Computed values

Q: What does LAK on r2SCAN geometries give for an O atom (bonded to 2 In, 1 Ga and 1 Zn at 2.03 to 2.18 Å) in amorphous In-Ga-Zn oxide (In:Ga:Zn = 2:1:2) (defect-free, quenched sample 1) (remark: such values missed their lab check; a learned potential made the glass)?
A: The quadrupole coupling C_Q of ¹⁷O is -2.72 MHz.

Task: estimate the r²SCAN result for an O atom (bonded to 2 In and 2 Zn at 1.96 to 2.28 Å) in amorphous indium gallium zinc oxide with an atomic ratio of In:Ga:Zn = 1:1:2 (sample 5, generated by quenching, no defect introduced) (remark: such values missed their lab check; a learned potential made the glass).
Answer: quadrupole coupling C_Q of ¹⁷O -1.98 MHz and field-gradient asymmetry η 0.81

Q: What does HSE06 on r2SCAN geometries give for an O atom (bonded to 1 In, 1 Ga and 1 Zn at 1.85 to 2.11 Å) in InGaZnO4 in a low-density amorphous state at 4.75 g/cm³ (sample 1, generated by quenching, no defect introduced) (remark: such values missed their lab check; a learned potential made the glass)?
A: The quadrupole coupling C_Q of ¹⁷O is 6.03 MHz.

Task: estimate the HSE06 on r2SCAN geometries result for an O atom (bonded to 3 In; 3.10 Å from the defect) at an O vacancy (charge +2; the missing O was bonded to 2 In and 1 Zn; nearest metals In at 2.5 Å, In at 2.5 Å, Zn at 2.6 Å, Ga at 2.7 Å and Ga at 3.4 Å) in amorphous In-Ga-Zn oxide (In:Ga:Zn = 2:1:1) (remark: such values missed their lab check; a learned potential made the glass).
Answer: quadrupole coupling C_Q of ¹⁷O 4.91 MHz

Q: What does HSE06 on r2SCAN geometries give for an O atom (bonded to 1 In, 2 Ga and 1 Zn; 3.05 Å from the defect) at an O vacancy holding one H (charge -1; as H on metal; the missing O was bonded to 1 In and 2 Ga; nearest metals Ga at 1.5 Å, Ga at 1.7 Å, In at 2.7 Å, Zn at 3.1 Å and In at 3.5 Å) in amorphous indium gallium zinc oxide with an atomic ratio of In:Ga:Zn = 1:3:2 (remark: such values missed their lab check; a learned potential made the glass; metals trap two of the electrons, and in HSE06 such forms are almost never as stable as charge +1; the sign means little, as η is near 1)?
A: The quadrupole coupling C_Q of ¹⁷O is 3.15 MHz.

Q: What does r2SCAN with semicore states give for an O atom (bonded to 2 Ga and 1 Zn at 1.84 to 1.90 Å) in amorphous oxide of Ga and Zn in the atomic ratio 2:1 (sample 2, generated by quenching, no defect introduced) (remark: such values missed their lab check; a learned potential made the glass)?
A: The quadrupole coupling C_Q of ¹⁷O is 5.33 MHz.

Task: estimate the r²SCAN result for an O atom (bonded to 1 Ga and 2 Zn; 3.11 Å from the defect) at an O vacancy (charge 0; the missing O was bonded to 2 In and 1 Zn; nearest metals In at 1.3 Å, In at 2.2 Å, Zn at 2.8 Å, Ga at 3.2 Å and In at 3.5 Å) in amorphous indium gallium zinc oxide with an atomic ratio of In:Ga:Zn = 3:1:1 (remark: such values missed their lab check; a learned potential made the glass; includes a lasting rearrangement of the glass).
Answer: quadrupole coupling C_Q of ¹⁷O 4.30 MHz and field-gradient asymmetry η 0.74

Q: What does r²SCAN give for an O atom (bonded to 1 In and 3 Zn at 1.96 to 2.13 Å) (the higher in coupling of 2 such) in amorphous oxide of In and Zn in the atomic ratio 1:5 (sample 2, generated by quenching, no defect introduced) (remark: such values missed their lab check; a learned potential made the glass)?
A: The quadrupole coupling C_Q of ¹⁷O is 1.82 MHz and the field-gradient asymmetry η is 0.61.

Q: What does LAK on r2SCAN geometries give for an O atom (bonded to 3 Ga; to 4 Ga without the defect; 3.82 Å from the defect) at an O vacancy holding one H (charge +1; as H on metal; the missing O was bonded to 3 Ga; nearest metals Ga at 1.8 Å, Ga at 1.8 Å, Ga at 2.6 Å, Ga at 3.1 Å and Ga at 3.4 Å) in amorphous Ga2O3 (remark: such values missed their lab check; a learned potential made the glass)?
A: The quadrupole coupling C_Q of ¹⁷O is -3.04 MHz.

Q: What does LAK on r2SCAN geometries give for an O atom (bonded to 1 In and 2 Zn; 1.50 Å from the defect) at interstitial H (charge -1; as a hydroxyl; nearest metals Zn at 2.3 Å, Zn at 2.4 Å, In at 2.7 Å, Zn at 2.7 Å and Zn at 2.8 Å) in amorphous In-Zn oxide (In:Zn = 1:3) (remark: such values missed their lab check; a learned potential made the glass; it may ionize in a larger cell; metals trap two of the electrons, and in HSE06 such forms are almost never as stable as charge +1)?
A: The quadrupole coupling C_Q of ¹⁷O is 3.85 MHz.

Task: estimate the LAK on r2SCAN geometries result for an O atom (of a hydroxyl; neighbours Ga at 1.87 Å (which has 4 O), In at 2.21 Å (6 O), Zn at 2.30 Å (5 O); H at 0.977 Å; 0.98 Å from the defect) at interstitial H (charge +1; as a hydroxyl; nearest metals Ga at 2.4 Å, Zn at 2.7 Å, In at 2.7 Å, Ga at 2.8 Å and In at 3.0 Å) in amorphous indium gallium zinc oxide with an atomic ratio of In:Ga:Zn = 1:2:1 (remark: such values missed their lab check; a learned potential made the glass).
Answer: quadrupole coupling C_Q of ¹⁷O -6.54 MHz and field-gradient asymmetry η 0.75

Q: What does HSE06 on r2SCAN geometries give for an O atom (bonded to 2 In and 1 Ga; 3.88 Å from the defect) at an O vacancy holding two H (charge 0; as two H on metals; the missing O was bonded to 3 In; nearest metals In at 1.7 Å, In at 2.3 Å, In at 2.3 Å, In at 3.1 Å and In at 3.6 Å) in amorphous indium gallium zinc oxide with an atomic ratio of In:Ga:Zn = 10:1:1 (remark: such values missed their lab check; a learned potential made the glass)?
A: The quadrupole coupling C_Q of ¹⁷O is 6.10 MHz.

Task: estimate the LAK on r2SCAN geometries result for an O atom (bonded to 2 In and 1 Zn; to 2 In and 2 Zn without the defect; 3.29 Å from the defect) at an O vacancy (charge +2; the missing O was bonded to 2 In and 1 Ga; nearest metals Ga at 2.4 Å, In at 2.6 Å, Ga at 3.2 Å, In at 3.3 Å and Zn at 3.4 Å) in amorphous In-Ga-Zn oxide (In:Ga:Zn = 3:1:2) (remark: such values missed their lab check; a learned potential made the glass).
Answer: quadrupole coupling C_Q of ¹⁷O 3.54 MHz

Q: What does LAK on r2SCAN geometries give for an O atom (bonded to 3 In and 1 Ga; 3.41 Å from the defect) at interstitial H (charge -1; as H on metal; nearest metals Ga at 1.5 Å, Ga at 2.5 Å, In at 2.6 Å, In at 3.0 Å and In at 3.1 Å) in amorphous In-Ga-Zn oxide (In:Ga:Zn = 2:2:1) (remark: such values missed their lab check; a learned potential made the glass; usually not the lowest form at this charge; includes a lasting rearrangement of the glass)?
A: The quadrupole coupling C_Q of ¹⁷O is 2.62 MHz.

Task: estimate the LAK on r2SCAN geometries result for an O atom (of a hydroxyl; neighbours Ga at 1.84 Å (which has 4 O), Zn at 1.93 Å (4 O); H at 1.039 Å; 1.04 Å from the defect) at interstitial H (charge -1; as a hydroxyl; nearest metals Ga at 2.2 Å, Zn at 2.2 Å, Ga at 2.5 Å, Zn at 2.6 Å and In at 3.1 Å) in amorphous indium gallium zinc oxide with an atomic ratio of In:Ga:Zn = 4:2:3 (remark: such values missed their lab check; a learned potential made the glass; metals trap two of the electrons, and in HSE06 such forms are almost never as stable as charge +1; includes a lasting rearrangement of the glass).
Answer: quadrupole coupling C_Q of ¹⁷O 4.78 MHz and field-gradient asymmetry η 0.65

Q: What does r²SCAN give for an O atom (bonded to 2 In and 2 Zn; 3.03 Å from the defect) at an O vacancy (charge 0; the missing O was bonded to 4 In; nearest metals In at 1.8 Å, In at 2.0 Å, In at 2.8 Å, In at 2.8 Å and In at 3.7 Å) in amorphous oxide of In and Zn in the atomic ratio 5:1 (remark: such values missed their lab check; a learned potential made the glass; the structure isn't a minimum in HSE06; it may ionize in a larger cell; includes a lasting rearrangement of the glass)?
A: The quadrupole coupling C_Q of ¹⁷O is -1.76 MHz and the field-gradient asymmetry η is 0.75.

Task: estimate the HSE06 on r2SCAN geometries result for an O atom (bonded to 4 In; 3.66 Å from the defect) at an O vacancy holding one H (charge +1; as H on metal; the missing O was bonded to 3 In; nearest metals In at 1.6 Å, In at 2.2 Å, In at 2.4 Å, In at 3.1 Å and In at 3.8 Å) in amorphous In2O3 (remark: such values missed their lab check; a learned potential made the glass; includes a lasting rearrangement of the glass).
Answer: quadrupole coupling C_Q of ¹⁷O 3.27 MHz

Task: estimate the HSE06 on r2SCAN geometries result for an O atom (bonded to 1 In and 2 Zn; to 2 In and 2 Zn without the defect; 3.82 Å from the defect) at an O vacancy holding two H (charge +2; as one H on metal and a hydroxyl; the missing O was bonded to 2 In and 2 Zn; nearest metals Zn at 2.0 Å, In at 2.1 Å, In at 2.6 Å, Zn at 3.0 Å and Zn at 3.0 Å) in amorphous oxide of In and Zn in the atomic ratio 1:2 (remark: such values missed their lab check; a learned potential made the glass).
Answer: quadrupole coupling C_Q of ¹⁷O 2.60 MHz

Q: What does HSE06 on r2SCAN geometries give for an O atom (bonded to 3 In and 1 Ga; 3.86 Å from the defect) at interstitial H (charge -1; as H on metal; nearest metals Ga at 1.8 Å, In at 2.0 Å, Zn at 2.4 Å, In at 2.5 Å and Ga at 2.8 Å) in amorphous indium gallium zinc oxide with an atomic ratio of In:Ga:Zn = 3:2:1 (remark: such values missed their lab check; a learned potential made the glass; usually not the lowest form at this charge; includes a lasting rearrangement of the glass)?
A: The quadrupole coupling C_Q of ¹⁷O is 2.00 MHz.

Task: estimate the LAK on r2SCAN geometries result for an O atom (bonded to 4 In; 2.29 Å from the defect) at an O vacancy (charge +2; the missing O was bonded to 4 In and 1 Ga; nearest metals Ga at 2.2 Å, In at 2.2 Å, In at 2.4 Å, In at 2.5 Å and In at 2.6 Å) in amorphous oxide of In and Ga in the atomic ratio 3:1 (remark: such values missed their lab check; a learned potential made the glass; includes a lasting rearrangement of the glass).
Answer: quadrupole coupling C_Q of ¹⁷O 0.52 MHz